DFT results

Formula	Symmetry	Case	Functional	Remark	Apparent charge-carrier density from the modulus of the mean Hall constant at 295 K [×10²² cm⁻³]	Hall mobility per nm of mean free path at 295 K [cm2/V·s]
BaNi2Ge2	I4/mmm	r2SCAN structure	PBEsol + Boltzmann transport with a constant mean free path	the same calculation in r2SCAN missed its lab check; so anisotropic that a polycrystal's value can lie far from the mean	19.0	0.251
cubic PdSc<sub>2</sub>	Fd-3m	r2SCAN lattice parameters and atomic positions	r2SCAN+SOC + Boltzmann transport with a constant mean free path	the same calculation in r2SCAN missed its lab check; it has a gap, or nearly one, in some functional, so may be no metal	0.700	1.43
hexagonal Au<sub>5</sub>Sr	P6/mmm	r2SCAN lattice parameters and atomic positions	PBEsol + Boltzmann transport with a constant mean free path	the same calculation in r2SCAN missed its lab check	1.85	2.46
rutile niobium dioxide	P4<sub>2</sub>/mnm	r2SCAN lattice parameters and atomic positions	PBEsol + Boltzmann transport with a constant mean free path	the same calculation in r2SCAN missed its lab check; the lattice has imaginary phonons at 295 K in one or more functionals; so anisotropic that a polycrystal's value can lie far from the mean	6.32	0.918
Li4RhH5	I4/mmm	r2SCAN structure	r2SCAN + Boltzmann transport with a constant mean free path	this method missed its lab check	2.93	1.17
orthorhombic C<sub>4</sub>RhSc<sub>3</sub>	Immm	structure optimized with r2SCAN, axes chosen so that c > b > a	r2SCAN + Boltzmann transport with a constant mean free path	this method missed its lab check; the lattice has imaginary phonons at 295 K in one or more functionals; so anisotropic that a polycrystal's value can lie far from the mean	2.97	1.18
cubic GeNi<sub>2</sub>Zn<sub>3</sub>	Fd-3m	r2SCAN lattice parameters and atomic positions	PBEsol + Boltzmann transport with a constant mean free path	the same calculation in r2SCAN missed its lab check	2.82	1.70
orthorhombic AuCa	Cmcm	r2SCAN cell and atomic positions, with b > c > a	HSE06 + Boltzmann transport with a constant mean free path	the same calculation in r2SCAN missed its lab check	19.6	0.225
YNiGa4	Cmcm	r2SCAN structure, axes a < c < b	r2SCAN + Boltzmann transport with a constant mean free path	this method missed its lab check	2.96	1.31
orthorhombic CaMgPd	Pnma	r2SCAN-optimized geometry with lattice parameters b < a < c	r2SCAN + Boltzmann transport with a constant mean free path	this method missed its lab check; the bands' parts of the mean Hall coefficient nearly cancel, so unequal scattering could change even its sign	7.00	0.545
Heusler InPd<sub>2</sub>Sc	Fm-3m	r2SCAN lattice parameters and atomic positions	LAK + Boltzmann transport with a constant mean free path	the same calculation in r2SCAN missed its lab check; the lattice has imaginary phonons at 295 K in one or more functionals	6.30	0.996
monoclinic Co<sub>2</sub>Ga<sub>7</sub>Mg<sub>3</sub>	C2/c	r2SCAN cell and atomic positions, with b > c > a	LAK + Boltzmann transport with a constant mean free path	the same calculation in r2SCAN missed its lab check; so anisotropic that a polycrystal's value can lie far from the mean	4.09	0.717
tetragonal In<sub>2</sub>Zr	I4<sub>1</sub>/amd	r2SCAN lattice parameters and atomic positions	r2SCAN + Boltzmann transport with a constant mean free path	this method missed its lab check	2.43	1.06
hcp magnesium metal	-	r2SCAN lattice parameters and atomic positions	PBEsol + Boltzmann transport with a constant mean free path	the same calculation in r2SCAN missed its lab check	19.3	0.343
cubic IrLaSi	P2<sub>1</sub>3	r2SCAN lattice parameters and atomic positions	PBEsol + Boltzmann transport with a constant mean free path	the same calculation in r2SCAN missed its lab check	0.740	2.50
Sc3RuC4	Immm	r2SCAN structure, axes a < b < c	r2SCAN+SOC + Boltzmann transport with a constant mean free path	the same calculation in r2SCAN missed its lab check; the lattice has imaginary phonons at 295 K in one or more functionals; the mean Hall coefficient's sign depends on the scattering that is assumed; so anisotropic that a polycrystal's value can lie far from the mean	2.65	0.945
orthorhombic AlLa	Cmcm	r2SCAN-relaxed structure, c < b < a	r2SCAN+SOC + Boltzmann transport with a constant mean free path	the same calculation in r2SCAN missed its lab check; so anisotropic that a polycrystal's value can lie far from the mean	1.39	1.24
cubic Ga<sub>12</sub>PtY<sub>4</sub>	Im-3m	r2SCAN lattice parameters and atomic positions	PBEsol + Boltzmann transport with a constant mean free path	the same calculation in r2SCAN missed its lab check	1.26	1.86
CrB-type strontium monogermanide	-	at the r2SCAN equilibrium geometry, lattice constants ordered c < a < b	r2SCAN + Boltzmann transport with a constant mean free path	this method missed its lab check; so anisotropic that a polycrystal's value can lie far from the mean	0.651	2.33
antiperovskite Sc3InC	Pm-3m	r2SCAN structure	LAK + Boltzmann transport with a constant mean free path	the same calculation in r2SCAN missed its lab check; its Fermi surface is small, so slight doping could change this greatly	0.0503	6.75
SrMg	Pm-3m	r2SCAN structure	PBEsol + Boltzmann transport with a constant mean free path	the same calculation in r2SCAN missed its lab check	4.91	0.809
alpha-thallium metal	-	r2SCAN lattice parameters and atomic positions	r2SCAN + Boltzmann transport with a constant mean free path	this method missed its lab check	5.23	1.05
orthorhombic Ba<sub>2</sub>Ge<sub>4</sub>Pd<sub>5</sub>	Cmce	at the r2SCAN equilibrium geometry, lattice constants ordered c < a < b	LAK + Boltzmann transport with a constant mean free path	the same calculation in r2SCAN missed its lab check; so anisotropic that a polycrystal's value can lie far from the mean	3.01	0.729
orthorhombic CuSiZr	Pnma	r2SCAN-optimized geometry with lattice parameters b < a < c	PBEsol + Boltzmann transport with a constant mean free path	the same calculation in r2SCAN missed its lab check	2.10	1.54
hexagonal Ga<sub>2</sub>Y	P6/mmm	r2SCAN lattice parameters and atomic positions	r2SCAN+SOC + Boltzmann transport with a constant mean free path	the same calculation in r2SCAN missed its lab check; the lattice has imaginary phonons at 295 K in one or more functionals	8.74	0.455
cubic platinum(II,IV) oxide	Pm-3n	r2SCAN lattice parameters and atomic positions	PBEsol + Boltzmann transport with a constant mean free path	the same calculation in r2SCAN missed its lab check	7.00	0.529
CaSb2	P21/m	r2SCAN structure, axes b < a < c	r2SCAN+SOC + Boltzmann transport with a constant mean free path	the same calculation in r2SCAN missed its lab check; without dispersion, so weakly bound layers or chains may lie too far apart; so anisotropic that a polycrystal's value can lie far from the mean	0.612	1.42
rhombohedral Pd<sub>3</sub>Se<sub>2</sub>Tl<sub>2</sub>	R-3m	r2SCAN lattice parameters and atomic positions	HSE06 + Boltzmann transport with a constant mean free path	the same calculation in r2SCAN missed its lab check	1.71	1.49
Hf3Ge2	P4/mbm	r2SCAN structure	r2SCAN+SOC + Boltzmann transport with a constant mean free path	the same calculation in r2SCAN missed its lab check	4.49	0.843
Nb	Im-3m	r2SCAN structure	HSE06 + Boltzmann transport with a constant mean free path	the same calculation in r2SCAN missed its lab check	6.60	2.34
triclinic HgK	P-1	structure optimized with r2SCAN, axes chosen so that c > b > a	r2SCAN + Boltzmann transport with a constant mean free path	this method missed its lab check; the bands' parts of the mean Hall coefficient nearly cancel, so unequal scattering could change even its sign; so anisotropic that a polycrystal's value can lie far from the mean	2.30	0.669
hexagonal CuGaHf	P6<sub>3</sub>/mmc	r2SCAN lattice parameters and atomic positions	r2SCAN + Boltzmann transport with a constant mean free path	this method missed its lab check; the lattice has imaginary phonons at 295 K in one or more functionals	2.92	2.04